We ran r2SCAN on diffusion of interstitial H in zinc-blende GaSb (path: the lowest for long-range travel, charge +1) (remark: a rival form or path lies close; not checked against measurements) and found that its pressure derivative of the migration barrier, dE_m/dP is -5.1 Å^3, its strain derivative of the migration barrier for biaxial strain in the (001) plane (tensile positive), minimum over orientations is -5 meV/%, its biaxial strain sensitivity of the activation energy for migration, (001) plane, tension positive, signed maximum over orientations is 32 meV/%, its lower limit over orientations of the slope of hopping barrier versus tensile strain, uniaxial loading along [110] is -7 meV/% and its largest (most positive) strain coefficient of the migration energy among orientations, under uniaxial tension along [110] is 16 meV/%. When the initial uptake of bis(cyclopentadienyl)dimethylhafnium with no inhibitor on amorphous Si3N4 surface with 4.3 NH2 and 4.3 NH groups per nm², as against an amorphous SiO2 surface with 4.1 OH groups per nm² (precursor partial pressure 10 Pa) is calculated with transition-state theory on rev-vdW-DF2//r2SCAN+rVV10 (no better than guessing on published processes) (remark: this method missed its lab check on sticking probabilities; first steps on ideal surfaces, not a film's selectivity; one patch of a glass that a learned potential made; the slab has a lower form; this approach missed its lab check on selectivity), the log10 of the relative uptake rate, Si3N4 vs. SiO2, at 150 °C is -9.5, the log10 of the relative uptake rate, Si3N4 vs. SiO2, at 250 °C is -9.0 and the log10 of the relative uptake rate, Si3N4 vs. SiO2, at 350 °C is -8.3. When an O atom (bonded to 1 In, 2 Ga and 1 Zn; 3.00 Å from the defect) at an O vacancy (charge 0; the missing O was bonded to 3 In and 1 Zn; nearest metals In at 1.8 Å, In at 2.0 Å, Zn at 2.1 Å, In at 2.6 Å and Ga at 3.3 Å) in amorphous multicomponent oxide with In, Ga and Zn cations in a mole ratio of 2:1:1 is calculated with r2SCAN (remark: not checked against measurements; a learned potential made the glass; with the core hole its sign may differ), the initial-state contribution to the O 1s binding energy shift from the average over O atoms in the defect-free film is 0.72 eV and the initial-state O 1s core-level binding energy shift relative to the same atom in the defect-free structure is 0.19 eV. When an O atom occupying a N lattice site next to an interstitial H atom in w-AlN (most stable geometry for each charge state) is calculated with HSE06 (remark: the pair may not be bound; not checked against measurements), the lowest principal value of the defect elastic dipole, q = +2, Fermi energy at the valence-band maximum (expansion positive) is -0.4 eV, the elastic dipole P_mid (intermediate eigenvalue, positive for outward expansion of the crystal), charge +2, E_F = VBM is 0.8 eV and the P_max(q = +2, E_F = E_VBM), largest eigenvalue of the elastic dipole tensor (positive = expansion) is 17.6 eV. When H2 adsorbed on the clean W(110) surface (undissociated, 0.88 molecules/nm²) is calculated with RPBE (remark: the same calculation in r2SCAN+rVV10 missed its lab check; partly dissociated, with a bond stretched by over 18%; at best metastable, as a reacted form is lower in r2SCAN+rVV10), the adsorption energy, defined as E(adsorbate/surface) − E(surface) − E(free adsorbate) is -0.26 eV. We ran PBEsol on scandium-doped wurtzite GaN (50% of cation sites) ((0001) film, biaxial strain ε = +1%, one quasi-random cation arrangement in a Ga24Sc24N48 cell) (remark: not checked against measurements) and found that its longitudinal bulk acoustic wave velocity along the c axis, open circuit is 6.35 km/s. We ran r2SCAN+rVV10 on the ligand transfer Cl* + H(Me2amd) → Me2amd* + HCl (Me2amd = N,N'-dimethylacetamidinate), which hands Me2amd to a top Cu atom (originally bonded to 4 Cl) on CuCl2(001) (1.67 nm² cell) (remark: not checked against measurements; a lower magnetic state may exist) and found that its energy change of reaction at infinite separation of reactants and products, using the lowest-energy form of the surface found is 1.28 eV. We ran HSE06-D3(BJ)//r2SCAN+rVV10 on the reaction Al(NMe2)3* → Al vacancy + Al(NMe2)3(g) at a top Al atom (originally bonded to 3 O and 3 F) on (0001) surface of fluorinated α-Al2O3, 15.3 F atoms/nm² (surface area of 1.37 nm² per cell) (remark: not checked against measurements; the last uptake includes an O atom's return to its site) and found that its energy required for desorption of the etch product is 1.20 eV. We ran RPBE//rev-vdW-DF2 on adsorbed MoO(OH)I2 on Mo(110) (remark: the same calculation in rev-vdW-DF2 missed its lab check) and found that its formation energy w.r.t. Mo(s) + HI(g) + H2O(g) + H2(g) is -4.36 eV. We ran B2GP-PLYP-D3(BJ)//ωB97X-D3(BJ) on gaseous ZrMe2 (name: dimethylzirconium) (remark: not checked against measurements; a ground state's spin is unsure; spin-contaminated) and found that its EA_v is 0.51 eV and its adiabatic electron affinity EA_ad is 0.62 eV. We ran optB88-vdW//rev-vdW-DF2 on the reaction CCHCHCHCCHC* + O* → CCHCCHCHCC* + OH* on Ru(10-11) (remark: the same calculation in rev-vdW-DF2 missed its lab check) and found that its energy barrier measured from the isolated adsorbed reactants is 1.77 eV. When the gas-phase dissociative ionization e⁻ + Ta(allyl)Cl4 → Ta(allyl)Cl3 + Cl⁺ + 2 e⁻ is calculated with B2GP-PLYP-D3(BJ)//ωB97X-D3(BJ) (remark: not checked against measurements), the thermodynamic threshold (T = 0 K) is 16.31 eV. When interfacial Pd in the Cu(111)/Ta-TaN(0001) coincidence interface (Ta-terminated TaN, WC structure type) (area per solute 0.66 nm², supercell with 4:3 surface cells, rotation angle 30°, in-plane strains in TaN of -0.6% and -0.6%) is calculated with r2SCAN (remark: this method missed its lab check; an idealized interface, with no sites tried inside the TaN; the host has moments that may be an artifact; the conductor would break within itself first), the Rice-Wang change in work of separation per solute atom, solute on the Cu fracture surface (negative if embrittling) is -0.01 eV and the work of separation with solute minus that without, per area (solute on the Cu side of the fracture) is 0.00 J/m^2. We ran r2SCAN+rVV10 with PBEsol's Born charges and ε∞ on anatase TiO2 co-doped with 1 N and 1 F on O sites per 16 formula units (lowest arrangement found, stress-free, space group Pmm2, the ideal anatase cell's axes a ≤ b, single domain at 0 K and fixed strain) (remark: this method missed its lab check) and found that its mean static dielectric constant ε_0 is 46.3, its static k-value in the a direction is 54.4, its ε_b(0) is 57.6 and its static dielectric constant along c is 27.1. We ran r2SCAN+rVV10 on platinum cluster (n = 2) on a bare TaC(100) substrate (before reaction with the surface) (remark: this method missed its lab check) and found that its energy of the heaped or upright form less the flat-lying form is 1.85 eV. We ran r2SCAN+rVV10 on the reaction O-Mg(C5H5)* + H2O → O-Mg(OH)* + CpH (co-reactant's ligand exchange; following O-H* + MgCp2 → O-Mg(C5H5)* + CpH; the grafted Mg is bonded to one O and one OH of the surface) on hydroxylated α-cristobalite SiO2(101) with 4.9 single silanols per nm² (A = 1.63 nm² per surface cell) (remark: not checked against measurements) and found that its precursor-state adsorption energy before reaction (negative = bound) is -1.06 eV, its energy of reaction between isolated reactants and isolated products is -0.08 eV, its energy change from separated reactants to products still adsorbed on the surface is -0.78 eV and its energy required to desorb the gaseous product is 0.70 eV.